HSE06+D3 run on Hf2Se8TiZr (P2/m, no. 10), 2D sheet, 2 monolayers finished: CBM depth below vacuum = 5.10 eV
r2SCAN run on As3Cd2KZn2 (R-3m, no. 166), (11-20) slab, film thickness 10.5 Å finished: CBM depth below vacuum = 3.55 eV
BLYP+D3 run on silver thioarsenate (Ag3AsS4) (Pmn2_1, no. 31), (100) slab, film thickness 11.6 Å finished: CBM depth below vacuum = 4.04 eV
HSEsol run on S3Se2TeZr3 (Cm, no. 8), 2D sheet, 1-layer finished: CBM depth below vacuum = 5.00 eV